Compound	Symmetry	System	Theory	Remark	⁶⁷Zn isotropic hyperfine interaction A_iso [MHz]	⁶⁷Zn dipolar hyperfine coupling T (A∥ = a_iso + 2T) [MHz]
IGZO	P2/m	substitutional tungsten impurity at the indium site next to a zinc-site vacancy, Ga and Zn ordered in rows, charge 0, spin 1/2, on the In site with 6 O at a mean 2.19 Å, about C1 symmetry, nucleus: Zn with 5 O at 1.96 to 2.18 Å, 3.19 Å from the atom with the most spin	PBEsol on HSE06 geometries	sensitive to the k-mesh; rough, as it's sensitive to the k-mesh; the isotropic part lacks core polarization	38.0	0.17
α-alumina	R-3c	substitutional nitrogen impurity at the oxygen site next to a substitutional zinc impurity at the aluminum site, charge +1, spin 1/2, about C1 symmetry, nucleus: Zn with 4 O at 1.84 to 2.01 Å and 1 N at 2.22 Å, part of the defect, 2.22 Å from the atom with the most spin	PBEsol on HSE06 geometries	this charge is never the stable one; the isotropic part lacks core polarization	-10.4	-4.91
zinc-blende Si0.5Ge0.5	-	zinc interstitial, an ordered alloy, charge +1, spin 1/2, about Td symmetry, nucleus: Zn with 4 Si at 2.50 Å and 6 Ge at 2.83 Å, part of the defect and with the most spin	PBEsol on HSE06 geometries	another electronic state than HSE06's; not a gapped ground state in this method; the isotropic part lacks core polarization	1.06	0.00
wurtzite ZnO	P63mc	Ga on Zn's site next to N on O's site, charge +1, spin 1/2, about Cs symmetry, nucleus: Zn with 3 O at 1.96 to 1.99 Å and 1 N at 2.00 Å, 2.0 Å from the atom with the most spin, mean of 2 alike	DD-PBE0 on HSE06 geometries	the isotropic part lacks core polarization	-15.7	2.86
zinc-blende gallium arsenide	-	substitutional silicon impurity at the arsenic site next to a substitutional zinc impurity at the gallium site, charge -1, spin 1/2, about C3v symmetry, nucleus: Zn with 3 As at 2.43 Å and 1 Si at 2.55 Å, part of the defect, 2.55 Å from the atom with the most spin	HSE06	the isotropic part lacks core polarization	2.45	10.6
cubic indium oxide	-	substitutional zinc impurity at the indium site next to a substitutional zirconium impurity at the indium site, charge +1, spin 1/2, on the In site with 6 O at a mean 2.19 Å and the In site with 6 O at a mean 2.19 Å, about C1 symmetry, nucleus: Zn with 5 O at 2.05 to 2.18 Å, part of the defect, 2.67 Å from the atom with the most spin	HSE06	the isotropic part lacks core polarization	-16.6	1.07
wurtzite aluminum nitride	-	substitutional hafnium impurity at the aluminum site next to a substitutional zinc impurity at the aluminum site, charge -1, spin 1/2, about Cs symmetry, nucleus: Zn with 4 N at 2.00 to 2.05 Å, part of the defect, 3.05 Å from the atom with the most spin	r2SCAN on HSE06 geometries	the isotropic part lacks core polarization	-0.69	0.06